Simulation summary

Task: estimate the HSE06 result for a Li atom occupying a Ga lattice site (Li_Ga) in zinc-blende GaAs (with the pure elements as reservoirs) (remark: not checked against measurements).
Answer: formation energy with Fermi level in mid gap 0.97 eV, most stable charge with Fermi level in mid gap -2 e, formation energy with Fermi level at valence band top (charge -1) 1.89 eV and formation energy with Fermi level at valence band top (charge -2) 2.32 eV

Q: What does HSE06-D3(BJ)//r2SCAN+rVV10 give for an inhibitor layer of butanethiol (bound by BuSH + OH* → C4H9S* + H2O) on Co native oxide surface model: wurtzite CoO(0001), 5.7 OH/nm², all bridging (1.40 nm² cell) (remark: r2SCAN+rVV10 missed its lab check on layers' densities and losses)?
A: The saturation coverage (until sites run out or further molecules gain over 1.0 eV less than the first) is 5.7 molecules per nm².

Task: estimate the r2SCAN with a full core hole result for an O atom (of a hydroxyl; neighbours Zn at 2.06 Å (which has 4 O), In at 2.28 Å (6 O), In at 2.29 Å (6 O); H at 0.972 Å; 0.97 Å from the defect) at interstitial H (charge +1; as a hydroxyl; nearest metals Zn at 2.5 Å, In at 2.6 Å, In at 2.6 Å, Zn at 2.6 Å and Zn at 2.9 Å) in amorphous InZnO_x (In/Zn = 1/1) (remark: such values missed their lab check; a learned potential made the glass; includes a lasting rearrangement of the glass).
Answer: shift of the onset of the O K-edge absorption (relative to the same atom without the defect) 1.88 eV and shift of the centroid of the O K-edge absorption (relative to the same atom without the defect) 0.76 eV

Task: estimate the r2SCAN-D4//ωB97X-D3(BJ) result for gas-phase negative ion formation via e⁻ + MnOCl → MnCl⁻ + O (remark: not checked against measurements).
Answer: thermochemical threshold energy at 0 K 3.15 eV